Simulation summary

Ta8B3C (P422) by MACE-MPA-0 (machine-learned potential) (remark: doubtful: the cell and its end members may not have kept one structure) → energy of mixing from Ta2B and Ta2C in the I4/mcm structure 22.23 meV/atom